DFT results

r²SCAN gives Al₃CuSc₂ in P6₃/mmc a width of hyperbolic range of 0.00 eV and a mean interband ε2 from 800 to 2500 nm of 36.
r²SCAN predicts that Al₅Ca₂Zn₃ in P-4m2 has a resistivity times mean free path along worst axis of 51.0 ×10⁻¹⁶ Ω m².
r²SCAN+rVV10 predicts that ZnInAlTe2Se2 in P1 has a field gradient Vzz (Zn) of 0.76 ×10²¹ V/m², a field gradient's asymmetry (Zn) of 0.12, a quadrupole coupling size (Zn) of 2.24 MHz, a highest NQR line (Zn) of 0.669 MHz, a field gradient Vzz (In) of -1.68 ×10²¹ V/m² and a field gradient's asymmetry (In) of 0.38.
r²SCAN predicts that AgAu₂ScZn₂ in P-3m1 has an electrons per atom (filled shells, Sc 3d) of 2.0, a band centre from the Fermi level (filled shells, Sc 3d) of -2.36 eV, an electrons per atom (filled shells, Ag 4d) of 9.8, a band centre from the Fermi level (filled shells, Ag 4d) of -5.06 eV, an electrons per atom (filled shells, Au 5d) of 9.7 and a band centre from the Fermi level (filled shells, Au 5d) of -5.04 eV.
r²SCAN gives Ca4MgAu in C2/c a reflectance (450 nm) of 66 %, a reflectance (550 nm) of 74 %, a reflectance (633 nm) of 76 % and a reflectance (650 nm) of 76 %.
r²SCAN predicts that AgBa₂Zn₂ in C2/m has a shear modulus of 7.4 GPa, a Young's modulus of 20.4 GPa, a Poisson ratio of 0.37, a density of 5.39 g/cm³, a hydrostatic bulk modulus of 25.1 GPa and a universal anisotropy index of 0.72.
r²SCAN+rVV10 gives RbKPbBr4 in I4mm a mean electron mass of 0.33 electron masses.
r²SCAN predicts that NbVIrPt in Pmmm has an interband ε2 (0.5 eV) of 62, an interband ε2 (0.75 eV) of 43, an interband ε2 (1 eV) of 36, an interband ε2 (1.25 eV) of 30, an interband ε2 (1.5 eV) of 32 and an interband ε2 (2 eV) of 31.
r²SCAN+rVV10 predicts that Ag₃InSe₄Ti in P-43m has a distance to the next valence band of 0.00 eV.
r²SCAN+rVV10 gives Cl₄LiRbZn in P2₁/m a mean Bader basin volume (Rb) of 28.0 Å³, a mean Bader basin volume (Li) of 3.8 Å³, a mean Bader basin volume (Zn) of 12.2 Å³ and a mean Bader basin volume (Cl) of 32.1 Å³.
r²SCAN gives Rh₂Sr₂Zn in Immm a plasma frequency of 3.70 eV, a rms Fermi velocity of 5.38 ×10⁵ m/s, a resistivity times mean free path of 20.2 ×10⁻¹⁶ Ω m², a lowest plasma frequency of 2.94 eV, a highest plasma frequency of 4.07 eV and a resistivity times mean free path along best axis of 17.1 ×10⁻¹⁶ Ω m².
r²SCAN gives CdSiSr in P6₃/mmc a permittivity at 633 nm (ε1) of 6.3 and a permittivity at 633 nm (ε2) of 29.
r²SCAN+rVV10 shifted to the HSE06 gap predicts that C₁₈H₂₀Cl₆N₂O₂Pt in P-1 has a refractive index at 589 nm (at 22° from a) of 1.76, a refractive index at 589 nm (at 50° from c) of 2.00 and a refractive index at 589 nm (at 34° from b) of 2.16.
HSE predicts that Br₁₈CsErTa₆ in P-31c (remark: 4f levels left out) has a calculated least direct gap of 1.70 eV, a calculated band gap with spin-orbit coupling of 1.61 eV and a calculated least direct gap with spin-orbit coupling of 1.61 eV.
r²SCAN gives CInIrY₂ in P4/mmm a mean Bader basin volume (Y) of 15.6 Å³, a mean Bader basin volume (Ir) of 25.8 Å³, a mean Bader basin volume (In) of 30.7 Å³ and a mean Bader basin volume (C) of 12.3 Å³.
r²SCAN gives Cr2RuN in R3m a shear modulus of 140 GPa, a Young's modulus of 344 GPa, a Poisson ratio of 0.23, a density of 8.33 g/cm³, a hydrostatic bulk modulus of 212 GPa and a universal anisotropy index of 0.12.